Formula, Space group, Case, Theory, Longest distance from Th to its first shell of neighbours [Å], Strain normal to the (001) plane [%]
PdTh, Pnma, +0.5% biaxial strain in the (001) plane, r2SCAN meta-GGA, 3.164, -0.767